Computed values

## PtSn<sub>3</sub>S<sub>8</sub> (R-3m, #166)
DD-r2SCANH results
calculated band gap E<sub>g</sub>: 2.00 eV

## LaGdGa<sub>2</sub>Al<sub>6</sub> (Amm2, #38)
PET-OMat-S (machine-learned potential) results
polycrystalline transverse sound velocity: 2.522 km/s
Debye temperature from elastic constants: 307.2 K

## V<sub>5</sub>Mo<sub>3</sub> (Cmmm, #65)
r2SCAN+SOC results
density of electronic states g(E) within roughly 0.2 eV on either side of the Fermi level: 1.056 states/eV per atom

## La3Ti3Al2C2 (Fmmm)
GGA-PBEsol results
polycrystalline transverse sound velocity: 3.063 km/s
Debye temperature from elastic constants: 372.6 K

## Pt<sub>5</sub>Au (P4/mmm, #123), -2.4% (001) biaxial strain
HSE06 results
lowest optical phonon frequency at Γ (imaginary shown as negative): 32.60 cm^-1

## Ga<sub>2</sub>AlB<sub>2</sub>As<sub>5</sub> (Cm, #8)
r²SCAN results
lowest optical phonon frequency at Γ (imaginary shown as negative): 71.93 cm^-1

## VTaMoRu (P4mm, #99)
HSE06 results
density of electronic states g(E) within roughly 0.2 eV on either side of the Fermi level: 0.247 states/eV per atom
average Fermi velocity: 4.594 10⁵ m/s

## NaAlPb<sub>2</sub>O<sub>6</sub> (R3, #146)
GGA-PBEsol results
remark: doubtful
hole eff. mass (directional harmonic avg.): 3.066 m0

## Ru2Cu2Co (Immm)
PBEsol+DMFT results
largest lasting magnetic moment of any d shell in the paramagnetic regime: 0.649 Bohr magnetons
maximum equal-time d-shell moment: 1.607 Bohr magnetons
mass enhancement factor: 1.603

## CMo2 (P-3m1), -0.75% biaxial strain in the (10-10) plane
GGA-PBEsol results
volume per atom: 12.1 Å3/atom

## MnAl2 (P6/mmm)
PBEsol+DMFT results
remark: not the ground state
largest lasting magnetic moment of any d shell in the paramagnetic regime: 2.445 Bohr magnetons
maximum equal-time d-shell moment: 2.951 Bohr magnetons

## ordered Mg<sub>0.6</sub>Zn<sub>0.2</sub>Cd<sub>0.2</sub> (Imm2, #44), under 0.5 GPa
PET-OMat-S (machine-learned potential) results
lowest optical phonon frequency at Γ (imaginary shown as negative): 29.77 cm^-1

## ZrGaAl<sub>2</sub> (I4/mmm, #139)
vdW-DF3-opt1 results
formation energy per atom: -0.52 eV/atom

## Sn3SiGe4 (Cm), -1.5% uniaxial strain along [001]
PET-OMat-S (machine-learned potential) results
energy relative to the unstrained structure: 1.401 meV per atom
uniaxial stress (tension positive): -1.040 GPa

## Mg<sub>4</sub>Si<sub>3</sub>GeN<sub>8</sub> (P1, #1), -1.2% axial strain in the [010] direction
r²SCAN results
energy relative to the unstrained structure: 1.212 meV per atom
uniaxial stress (tension positive): -2.953 GPa

## FeAsSe (P2<sub>1</sub>/c, #14)
GGA-PBEsol results
calculated band gap E<sub>g</sub>: 0.54 eV
lab value: band gap 0.6 eV (arsenopyrite type, ceramic, thermal gap, from resistivity at 600-900 K, resistivity vs temperature)